Formula  Case  Functional  Remark  Result
InGaZnO4 in the amorphous phase  Ga atom (bonded to 4 O at 1.83 to 1.86 Å) (the lower in coupling of 2 such), defect-free, quenched sample 1  LAK on r2SCAN geometries  such values missed their lab check; a learned potential made the glass  C_Q(⁷¹Ga) -10.2 MHz
amorphous In-Ga-Zn-O (In:Ga:Zn = 4:2:3)  Ga atom (bonded to 4 O at 1.82 to 1.89 Å), defect-free, quenched sample 3  LAK on r2SCAN geometries  such values missed their lab check; a learned potential made the glass  C_Q(⁷¹Ga) 17.4 MHz
amorphous In-Ga-Zn-O (In:Ga:Zn = 3:1:2)  Ga atom (bonded to 4 O; 3.89 Å from the defect) at interstitial H (charge -1; as a hydroxyl; nearest metals Ga at 2.4 Å, In at 2.6 Å, In at 2.7 Å, Zn at 3.3 Å and In at 3.6 Å)  DFT-r2SCAN  such values missed their lab check; a learned potential made the glass; it may ionize in a larger cell; metals trap two of the electrons, and in HSE06 such forms are almost never as stable as charge +1  C_Q(⁷¹Ga) 11.5 MHz; EFG asymmetry parameter η 0.29
amorphous In-Ga-Zn-O (In:Ga:Zn = 1:3:2)  Ga atom (bonded to 4 O; 3.78 Å from the defect) at interstitial H (charge +1; as a hydroxyl; nearest metals Ga at 2.5 Å, Zn at 2.7 Å, In at 2.8 Å, Ga at 3.4 Å and Ga at 3.4 Å)  DFT-r2SCAN  such values missed their lab check; a learned potential made the glass  C_Q(⁷¹Ga) -11.4 MHz; EFG asymmetry parameter η 0.55
amorphous In-Ga-Zn-O (In:Ga:Zn = 1:2:1)  Ga atom (bonded to 4 O at 1.79 to 1.90 Å) (the higher in coupling of 2 such), defect-free, quenched sample 1  r2SCAN with semicore states  such values missed their lab check; a learned potential made the glass; the sign means little, as η is near 1  C_Q(⁷¹Ga) 33.6 MHz
Ga2O3 in the amorphous phase  Ga atom (bonded to 4 O at 1.78 to 1.88 Å), defect-free, quenched sample 2  r2SCAN with semicore states  such values missed their lab check; a learned potential made the glass  C_Q(⁷¹Ga) 23.8 MHz
Ga-Zn-O in the amorphous phase (Ga:Zn at. ratio 1:2)  Ga atom (bonded to 4 O at 1.78 to 1.97 Å), defect-free, quenched sample 2  r2SCAN with semicore states  such values missed their lab check; a learned potential made the glass; the sign means little, as η is near 1  C_Q(⁷¹Ga) 29.4 MHz
amorphous In-Ga-Zn-O (In:Ga:Zn = 2:2:1)  Ga atom (bonded to 5 O at 1.84 to 2.05 Å), defect-free, quenched sample 1  r2SCAN with semicore states  such values missed their lab check; a learned potential made the glass  C_Q(⁷¹Ga) -31.1 MHz
In-Ga-O in the amorphous phase (In:Ga at. ratio 1:2)  Ga atom (bonded to 4 O; 3.71 Å from the defect) at an O vacancy (charge 0; the missing O was bonded to 1 In and 2 Ga; nearest metals Ga at 1.6 Å, Ga at 1.7 Å, In at 2.2 Å, In at 3.3 Å and Ga at 3.5 Å)  LAK on r2SCAN geometries  such values missed their lab check; a learned potential made the glass  C_Q(⁷¹Ga) -10.6 MHz
amorphous In-Ga-Zn-O (In:Ga:Zn = 10:1:1)  Ga atom (bonded to 4 O; 3.44 Å from the defect) at interstitial H (charge -1; as H on metal; nearest metals In at 1.9 Å, In at 2.3 Å, In at 2.9 Å, Ga at 3.1 Å and Ga at 3.4 Å)  LAK on r2SCAN geometries  such values missed their lab check; a learned potential made the glass; usually not the lowest form at this charge  C_Q(⁷¹Ga) -10.0 MHz
amorphous In-Ga-Zn-O (In:Ga:Zn = 2:1:3)  Ga atom (bonded to 5 O; 3.82 Å from the defect) at interstitial H (charge -1; as H on metal; nearest metals In at 1.8 Å, In at 2.5 Å, In at 2.9 Å, In at 3.2 Å and Zn at 3.3 Å)  LAK on r2SCAN geometries  such values missed their lab check; a learned potential made the glass; usually not the lowest form at this charge  C_Q(⁷¹Ga) 20.7 MHz
amorphous In-Ga-Zn-O (In:Ga:Zn = 1:1:2)  Ga atom (bonded to 5 O at 1.89 to 2.02 Å), defect-free, quenched sample 4  DFT-r2SCAN  such values missed their lab check; a learned potential made the glass  C_Q(⁷¹Ga) -23.6 MHz; EFG asymmetry parameter η 0.80
Ga-Zn-O in the amorphous phase (Ga:Zn at. ratio 5:1)  Ga atom (bonded to 5 O at 1.84 to 2.30 Å), defect-free, quenched sample 2  r2SCAN with semicore states  such values missed their lab check; a learned potential made the glass; the sign means little, as η is near 1  C_Q(⁷¹Ga) -21.0 MHz
amorphous Ga-Zn oxide (Ga:Zn = 1:1)  Ga atom (with a share of the trapped electrons; neighbours O at 1.88, 1.91 and 2.00 Å; nearest metal Zn at 2.38 Å; 1.34 Å from the defect) at an O vacancy holding one H (charge -1; as H on metal; the missing O was bonded to 2 Ga and 2 Zn; nearest metals Ga at 1.3 Å, Zn at 1.8 Å, Zn at 2.1 Å, Zn at 3.2 Å and Zn at 3.4 Å)  LAK on r2SCAN geometries  such values missed their lab check; a learned potential made the glass; metals trap two of the electrons, and in HSE06 such forms are almost never as stable as charge +1  C_Q(⁷¹Ga) -27.4 MHz; EFG asymmetry parameter η 0.53
amorphous In-Ga-Zn-O (In:Ga:Zn = 1:4:1)  Ga atom (bonded to 4 O at 1.80 to 1.88 Å), defect-free, quenched sample 2  r2SCAN with semicore states  such values missed their lab check; a learned potential made the glass; the sign means little, as η is near 1  C_Q(⁷¹Ga) 15.3 MHz
In-Ga-O in the amorphous phase (In:Ga at. ratio 1:1)  Ga atom (bonded to 4 O; 3.48 Å from the defect) at an O vacancy holding one H (charge +1; as H on metal; the missing O was bonded to 2 In and 2 Ga; nearest metals In at 2.2 Å, Ga at 2.4 Å, Ga at 2.4 Å, In at 2.8 Å and Ga at 3.4 Å)  LAK on r2SCAN geometries  such values missed their lab check; a learned potential made the glass  C_Q(⁷¹Ga) -14.5 MHz
In-Ga-O in the amorphous phase (In:Ga at. ratio 2:1)  Ga atom (bonded to 5 O; to 4 O without the defect; 2.52 Å from the defect) at interstitial H (charge +1; as a hydroxyl; nearest metals Ga at 2.3 Å, Ga at 2.5 Å, In at 2.7 Å, In at 3.1 Å and In at 3.3 Å)  DFT-r2SCAN  such values missed their lab check; a learned potential made the glass; includes a lasting rearrangement of the glass; the sign means little, as η is near 1  C_Q(⁷¹Ga) 10.3 MHz; EFG asymmetry parameter η 0.94
In-Ga-O in the amorphous phase (In:Ga at. ratio 3:1)  Ga atom (bonded to 6 O at 1.92 to 2.25 Å), defect-free, quenched sample 4  DFT-r2SCAN  such values missed their lab check; a learned potential made the glass; the sign means little, as η is near 1  C_Q(⁷¹Ga) -8.1 MHz; EFG asymmetry parameter η 0.95
amorphous In-Ga-Zn oxide (In:Ga:Zn = 2:3:1)  Ga atom (bonded to 4 O; 3.40 Å from the defect) at interstitial H (charge +1; as a hydroxyl; nearest metals Ga at 2.4 Å, Ga at 2.5 Å, Ga at 2.8 Å, Ga at 2.8 Å and In at 3.2 Å)  DFT-r2SCAN  such values missed their lab check; a learned potential made the glass  C_Q(⁷¹Ga) -27.1 MHz; EFG asymmetry parameter η 0.69
amorphous In-Ga-Zn oxide (In:Ga:Zn = 1:3:6)  Ga atom (bonded to 4 O; 3.54 Å from the defect) at an O vacancy (charge 0; the missing O was bonded to 1 In, 1 Ga and 1 Zn; nearest metals Ga at 1.7 Å, In at 1.8 Å, Zn at 2.5 Å, Zn at 3.3 Å and Zn at 3.5 Å)  LAK on r2SCAN geometries  such values missed their lab check; a learned potential made the glass  C_Q(⁷¹Ga) 15.3 MHz
amorphous Ga-Zn oxide (Ga:Zn = 2:1)  Ga atom (bonded to 5 O at 1.86 to 2.04 Å), defect-free, quenched sample 1  r2SCAN with semicore states  such values missed their lab check; a learned potential made the glass  C_Q(⁷¹Ga) -12.2 MHz
amorphous In-Ga-Zn-O (In:Ga:Zn = 3:2:1)  Ga atom (bonded to 4 O and 1 H; to 5 O without the defect; 1.70 Å from the defect) at an O vacancy holding one H (charge -1; as H on metal; the missing O was bonded to 2 In and 2 Ga; nearest metals Ga at 2.0 Å, In at 2.1 Å, In at 2.2 Å, Ga at 2.2 Å and In at 3.5 Å)  HSE06 on r2SCAN geometries  such values missed their lab check; a learned potential made the glass; metals trap two of the electrons, and in HSE06 such forms are almost never as stable as charge +1  C_Q(⁷¹Ga) -9.9 MHz
amorphous In-Ga-Zn-O (In:Ga:Zn = 4:1:1)  Ga atom (bonded to 4 O; 3.44 Å from the defect) at an O vacancy holding two H (charge 0; as two H on metals; the missing O was bonded to 3 In and 1 Ga; nearest metals In at 2.2 Å, In at 2.2 Å, In at 2.2 Å, Ga at 2.3 Å and In at 3.1 Å)  HSE06 on r2SCAN geometries  such values missed their lab check; a learned potential made the glass; the sign means little, as η is near 1  C_Q(⁷¹Ga) 18.3 MHz
amorphous In-Ga-Zn oxide (In:Ga:Zn = 2:1:1)  Ga atom (bonded to 4 O and 1 H; to 4 O without the defect; 1.78 Å from the defect) at an O vacancy holding two H (charge +2; as one H on metal and a hydroxyl; the missing O was bonded to 2 Ga and 1 Zn; nearest metals Ga at 1.8 Å, Ga at 1.9 Å, Zn at 2.1 Å, Ga at 2.5 Å and Ga at 3.7 Å)  DFT-r2SCAN  such values missed their lab check; a learned potential made the glass  C_Q(⁷¹Ga) 17.8 MHz; EFG asymmetry parameter η 0.20